Li2HfO3 [No. 15] was studied in GGA-PBE, where its mean atomic volume equals 10 Å^3/atom.